DFT results

amorphous InGaZnO4 (cooled at 270 K/ps), O atom (bonded to 2 In, 1 Ga and 1 Zn; 1.67 Å from the defect) at interstitial H (charge +1; as a hydroxyl; nearest metals Ga at 2.5 Å, Ga at 2.6 Å, Ga at 2.7 Å, In at 2.8 Å and Zn at 2.8 Å)
functional: r²SCAN
remark: such values missed their lab check; a learned potential made the glass
electric quadrupole coupling constant C_Q of the O-17 nucleus: -4.04 MHz
electric-field-gradient (EFG) asymmetry η: 0.28

amorphous HfO2 with 6.7 OH per nm², reaction [C6H6N]* + Ru(tmm)(CO)3 → [C6H6N]Ru(tmm)(CO)2* + CO (Ru(tmm)(CO)3 = tricarbonyl(trimethylenemethane)ruthenium) at a full inhibitor layer of aniline (bound by aniline + OH* → C6H6N* + H2O; 4.2 per nm²), 1.19 nm² cell, gas at 10 Pa
functional: transition-state theory on r²SCAN+rVV10
remark: not checked against measurements; from a constrained structure, not a true saddle; one patch of a glass that a learned potential made; with estimated vibrations
log10(ν / s⁻¹) of the reaction out of the adsorbed state at 250 °C: 13.2
log10 of the surface reaction rate constant relative to the adsorbed state, k in s⁻¹, T = 250 °C: -28.2

β-Si3N4(0001) (6.0 NH2/nm², 6.0 NH/nm²), Cl atom (in ClHSi; bonded to Si; accepting 2 H bonds from N) of the adsorbed product of the step N-H* + N-SiHCl2* → (N)2SiHCl* + HCl (earlier: SiHCl3 binds at N-H and loses Cl as HCl), coverage 0.67 per nm²
functional: r²SCAN ΔSCF on r²SCAN+rVV10 geometries
remark: its lab check passed, but had no case like this; the product may have lower forms
Cl 2p3/2 core-electron binding energy (CEBE) from the adsorbate-free substrate's vacuum level on a scale anchored to one measured line: 203.47 eV

surface decomposition of CH3CH2CHC* to CH3CHCHC* + H* on the Al termination of Al3Ti(110)
functional: optB88-vdW//rev-vdW-DF2
remark: the same calculation in rev-vdW-DF2 missed its lab check
activation energy from the adsorbed reactant: 1.22 eV

Ti_3 cluster on α-cristobalite SiO2(101) functionalized with F at 4.9 per nm², unreacted with the surface
functional: rev-vdW-DF2
remark: the same calculation in r2SCAN+rVV10 missed its lab check; rests on an intact structure that is metastable against reacting with the surface; the flat form isn't level
energy of the heaped or upright form less the flat-lying form: -0.03 eV

surface decomposition of SiIOCH3* to SiOCH3* + I* on the Si termination of NbSi2(10-12)
functional: r²SCAN+rVV10//rev-vdW-DF2
remark: the same calculation in rev-vdW-DF2 missed its lab check; the surface itself rearranges
activation energy from the adsorbed reactant: 0.09 eV

Si-I, N_Si-O_i complex, charge +1, Cs symmetry, local vibrational mode: the 3rd highest of 3
functional: r²SCAN
vibrational frequency in the harmonic approximation: 566 cm⁻¹
ω_harm (64-site cell, 1 k-point): 561 cm⁻¹
harmonic vibrational frequency with the defect's ¹⁴N replaced by ¹⁵N: 554 cm⁻¹

amorphous InGaZnO_x (In/Ga/Zn molar ratio 3/1/2), O atom (bonded to 3 In and 1 Zn at 1.95 to 2.26 Å), defect-free, quenched sample 2
functional: r²SCAN with semicore states
remark: such values missed their lab check; a learned potential made the glass
electric quadrupole coupling constant C_Q of the O-17 nucleus: 2.72 MHz